DFT results

When Al(C2H5)2* + RhCl3* → Al(C2H5)2Cl* + RhCl2* on RhAl(110) (Al/Rh termination) is calculated with harmonic transition-state theory on r2SCAN+rVV10//rev-vdW-DF2 (remark: the same calculation in rev-vdW-DF2 missed its lab check on barriers; no saddle, as the path falls straight to the products), the log10 of the backward rate constant in site⁻¹ s⁻¹ at 300 °C and unit coverages is 6.2. We ran LAK on r2SCAN geometries on an In atom (with a share of the trapped electrons; neighbours O at 2.20, 2.22 and 2.22 Å; nearest metal In at 3.24 Å; 2.84 Å from the defect) at interstitial H (charge -1; as a hydroxyl; nearest metals Zn at 2.6 Å, In at 2.8 Å, In at 2.8 Å, Zn at 2.9 Å and Zn at 3.1 Å) in InGaZnO4 (amorphous, low density, 4.75 g/cm³) (remark: such values missed their lab check, which had only other elements; a learned potential made the glass; it may ionize in a larger cell; metals trap two of the electrons, and in HSE06 such forms are almost never as stable as charge +1) and found that its ¹¹⁵In nuclear quadrupole coupling constant (C_Q) is 154 MHz and its asymmetry ηQ of the quadrupole coupling tensor is 0.71. When a C atom (in C2H6Ga; bonded to 3 H and Ga) of the adsorbed product of the step GaMe3 → GaMe2* + Me* on bare Mo(110) (coverage 0.89 per nm²) is calculated with PBEsol ΔSCF on r2SCAN+rVV10 geometries (remark: its lab check passed, but had no case like this; the product may have lower forms), the binding energy Eb of the carbon 1s level with respect to the Fermi energy after calibration to one experimental line is 283.52 eV. We ran transition-state theory on RPBE with PBEsol's prefactor on a single Rh adatom at a B-type step on Rh(111) with 50% Ti in the edge row, at every other site (remark: the same calculation in r2SCAN+rVV10 missed its lab check on barriers; the adatom is metastable, as it's lower once it enters or rearranges the surface; the added element's arrangement is assumed) and found that its jump rate per path over the step edge to the lower terrace at 25 °C is 310 s⁻¹, its jump rate per path over the step edge to the lower terrace at 100 °C is 30000 s⁻¹, its jump rate per path over the step edge to the lower terrace at 250 °C is 5.4e+06 s⁻¹ and its jump rate per path over the step edge to the lower terrace at 400 °C is 9.5e+07 s⁻¹.